Simulation summary

With r²SCAN, we obtain for Sr2CoH6 [Fm-3m] a crystal density of 3.94 g/cm3, a cohesive energy of 3.05 eV per atom and a density of states at the Fermi energy of 0.11 per eV per atom.
Calculations on KTb2NiO5 [Pnma] with r²SCAN+U yield an average volume per atom of 13.3 Å³ per atom.
With HSEsol, we obtain for LuCsSiS4 [C2/m] a computed direct band gap of 3.47 eV, a crystal density of 3.95 g/cm3 and an energy relative to the most stable decomposition products of 50 meV per atom.
With HSE, we obtain for ZrI2 [P2_1/m] a computed direct band gap of 0.85 eV and a crystal density of 5.23 g/cm3. When ZrI2 (α (β-MoTe2 type), P21/m) is measured, the band gap is 0.1 eV (approximate, electrical).